Simulation summary

Q: What does GGA-PBEsol give for Sb<sub>P</sub> (next to 2 Al and 2 In) in InGaAlP<sub>3</sub> in Imm2, no. 44 (site fraction 1/15)?
A: The ΔE<sub>sub</sub> is 1.01 eV.

Q: What does PET-MAD-S 1.6 (machine-learned potential) give for Mo<sub>Zr</sub> in C15 ZrV<sub>2</sub> in Fd-3m, no. 227 (site fraction 1/8)?
A: The ΔE<sub>sub</sub> is -0.12 eV.

Q: What does GGA-PBE give for Sb substituting for Ti in pyrophanite (MnTiO3) in R-3 (1 in 8)?
A: The ΔE<sub>sub</sub> is 6.28 eV.

Q: What does MACE-MPA-0 (machine-learned potential) give for In substituting for Pb (next to 6 Te) in Pb2MgSeTe2 in P3m1 (1 in 8)?
A: The ΔE<sub>sub</sub> is 0.26 eV.